- amorphous HfO2 with 6.7 OH per nm², reaction O-[C3H9Si]* + Hf(OtBu)4 → O-Hf(OtBu)3* + [C3H9Si]OtBu (Hf(OtBu)4 = tetrakis(tert-butoxo)hafnium) at a full inhibitor layer of (dimethylamino)trimethylsilane (bound by SiMe3(NMe2) + H* → SiC3H9* + C2H7N; 2.5 per nm²), 1.19 nm² cell, gas at 10 Pa: transition-state theory on ωB97M-V//r2SCAN+rVV10 (remark: not checked against measurements; crowded by its periodic images; one patch of a glass that a learned potential made; with estimated vibrations) lg(k/s⁻¹) for the reaction starting from the adsorbed state, 250 °C -6.8
- clean Ir(111), reaction [C4H9S]* + MoO2Cl2 → Cl* + [C4H9S]MoO2Cl at a full inhibitor layer of butanethiol (bound by BuSH → C4H9S* + ½ H2; 5.7 per nm²), less one molecule per cell,, cell footprint 1.59 nm², gas pressure set to 10 Pa: transition-state theory on optB88-vdW//r2SCAN+rVV10 (remark: not checked against measurements; from a constrained structure, not a true saddle; the adsorbed precursor is ionized, so this holds only at about one per cell; the products lie above the transition state; the top may be a constrained point on the way into the layer; with estimated vibrations) lg(k/s⁻¹) for the reaction starting from the adsorbed state, 400 °C 8.3
- hydroxylated monoclinic ZrO2(-111), with 4.5 bridging OH per nm², reaction MoO2(acac)2 → MoO2(acac)* + acac* (MoO2(acac)2 = bis(acetylacetonato)dioxomolybdenum), 1.33 nm² cell, gas at 10 Pa: transition-state theory on optB88-vdW//r2SCAN+rVV10 (remark: r2SCAN+rVV10 missed its lab check on sticking probabilities; a lower path may exist; includes a rearrangement of the surface; the saddle may be that of another motion; with estimated vibrations) lg(k/s⁻¹) for the reaction starting from the adsorbed state, 250 °C 6.6
- bare W(110), reaction Hf(MeCp)2Me2 → Hf(MeCp)Me2* + MeCp* (Hf(MeCp)2Me2 = dimethylbis(methylcyclopentadienyl)hafnium) at a full inhibitor layer of bis(dimethylamino)dimethylsilane (bound by SiMe2(NMe2)2 → SiC4H12N* + C2H6N*; 1.3 per nm²), 1.48 nm² cell, gas at 10 Pa: transition-state theory on rev-vdW-DF2//r2SCAN+rVV10 (remark: not checked against measurements; from a constrained structure, not a true saddle; the inhibitors move aside, over an unknown barrier; with estimated vibrations) lg(k/s⁻¹) for the reaction starting from the adsorbed state, 250 °C -31.8
- clean Cu(111), reaction Ru(tmm)(CO)3 → Ru(tmm)(CO)2* + CO* (Ru(tmm)(CO)3 = tricarbonyl(trimethylenemethane)ruthenium) at a full inhibitor layer of benzenethiol (bound by PhSH → C6H5S* + ½ H2; 5.4 per nm²), cell footprint 1.48 nm², gas pressure set to 10 Pa: transition-state theory on rev-vdW-DF2//r2SCAN+rVV10 (remark: not checked against measurements; a surface atom is drawn up, over an unknown barrier; from a constrained structure, not a true saddle; with estimated vibrations) lg(k/s⁻¹) for the reaction starting from the adsorbed state, 250 °C -15.1, log10 of the reaction probability at 250 °C -30.2
- Si(100)-(2×1):OH,H (one pair per dimer, OH confined to one side of the dimer row), reaction Si-H* + RuCp2 → Si-Ru(C5H5)* + CpH (with further changes of bonds; RuCp2 = bis(cyclopentadienyl)ruthenium), cell footprint 1.18 nm², gas pressure set to 10 Pa: transition-state theory on rev-vdW-DF2//r2SCAN+rVV10 (remark: this method missed its lab check on sticking probabilities) lg(k/s⁻¹) for the reaction starting from the adsorbed state, 250 °C -8.0
- W native oxide, modeled as a-WO$_{3}$ with 4.1 OH/nm², reaction [C4H9O3P]H* + MoO2Cl2 → [C4H9O3P]MoO2Cl* + HCl at a full inhibitor layer of butylphosphonic acid (bound by BuPO3H2 + OH* → PC4H10O3* + H2O; 1.4 per nm²), cell footprint 1.46 nm², gas pressure set to 10 Pa: transition-state theory on rev-vdW-DF2//r2SCAN+rVV10 (remark: not checked against measurements; one patch of a glass that a learned potential made; with estimated vibrations) lg(k/s⁻¹) for the reaction starting from the adsorbed state, 400 °C 9.8
- amorphous Si$_{3}$N$_{4}$ with surface densities of 4.3 NH$_{2}$ and 4.3 NH per nm², reaction NH2* + APTES → C9H22NO3Si* + NH3 (APTES = (3-aminopropyl)triethoxysilane), cell footprint 1.16 nm², gas pressure set to 10 Pa: transition-state theory on optB88-vdW//r2SCAN+rVV10 (remark: r2SCAN+rVV10 missed its lab check on sticking probabilities; a higher saddle may lie on the way; crowded by its periodic images; its edge-sharing tetrahedra may be unusually reactive; one patch of a glass that a learned potential made; the slab has a lower form) lg(k/s⁻¹) for the reaction starting from the adsorbed state, 250 °C -2.9
- amorphous SiO2 with 4.1 OH per nm², reaction O-[C10H23Si]* + Hf(NMe2)4 → O-Hf(NMe2)3* + [C10H23Si]NMe2 (Hf(NMe2)4 = tetrakis(dimethylamido)hafnium) at a full inhibitor layer of (dimethylamino)dimethyl(octyl)silane (bound by SiMe2(nOct)(NMe2) + H* → SiC10H23* + C2H7N; 2.8 per nm²), less one molecule per cell,, 1.45 nm² cell, gas at 10 Pa: transition-state theory on rev-vdW-DF2//r2SCAN+rVV10 (remark: not checked against measurements; a higher saddle may lie on the way; an unconfirmed saddle; one patch of a glass that a learned potential made; the reference layer relaxed to a lower form; the slab has a lower form; with estimated vibrations) lg(k/s⁻¹) for the reaction starting from the adsorbed state, 250 °C -15.5
- hydroxylated rutile SnO$_{2}$(110) carrying 4.7 terminal OH per nm² and 4.7 bridging OH per nm², reaction O-H* + MoO2Cl2 → O-MoOCl2(OH)*, cell footprint 1.29 nm², gas pressure set to 10 Pa: transition-state theory on optB88-vdW//r2SCAN+rVV10 (remark: r2SCAN+rVV10 missed its lab check on sticking probabilities; a lower path may exist; other bonds change too; sensitive to the slab's thickness; with estimated vibrations) lg(k/s⁻¹) for the reaction starting from the adsorbed state, 250 °C 8.5
- clean Ru(0001), reaction [C4H12O3Si]* + Ru(tmm)(CO)3 → [C4H12O3Si]Ru(tmm)(CO)2* + CO (Ru(tmm)(CO)3 = tricarbonyl(trimethylenemethane)ruthenium) at a full inhibitor layer of butyltrihydroxysilane (bound by Si(nBu)(OH)3 → SiC4H11O3* + ½ H2; 5.1 per nm²), cell footprint 1.57 nm², gas pressure set to 10 Pa: transition-state theory on optB88-vdW//r2SCAN+rVV10 (remark: not checked against measurements; from a constrained structure, not a true saddle; with estimated vibrations) lg(k/s⁻¹) for the reaction starting from the adsorbed state, 250 °C -32.8
- amorphous MoO3 with 4.1 OH per nm² (a model of molybdenum's native oxide), reaction O-H* + Ru(EtCp)(dmpd) → O-Ru(dmpd)* + EtCpH (Ru(EtCp)(dmpd) = (2,4-dimethylpentadienyl)(ethylcyclopentadienyl)ruthenium), 1.46 nm² cell, gas at 10 Pa: transition-state theory on HSE06-D3(BJ)//r2SCAN+rVV10 (remark: r2SCAN+rVV10 missed its lab check on sticking probabilities; a spin crossing wasn't calculated; an approximate top, which may be no true saddle; an electron probably moves on adsorption; its electronic state is in doubt; one patch of a glass that a learned potential made; the adsorbed molecule is an ion; the path was followed in a higher electronic state; with estimated vibrations) lg(k/s⁻¹) for the reaction starting from the adsorbed state, 250 °C -6.1